DFT results

* Cu diffusion along the coincidence interface of Al(111) with N-terminated TiN(111), matched at 13:12 surface cells, rotated by 16.1°, TiN strained by -1.7% and -1.7%: PBEsol (remark: the same calculation in r2SCAN missed its lab check; an idealized interface; the clean interface may be only metastable) Cu_Al–V_Al pair migration barrier along [-101] 0.49 eV, Cu_Al–V_Al pair migration barrier along [1-21] 0.49 eV, copper interstitial or interstitialcy migration barrier in the [-101] direction 0.83 eV, copper interstitial or interstitialcy migration barrier in the [1-21] direction 0.83 eV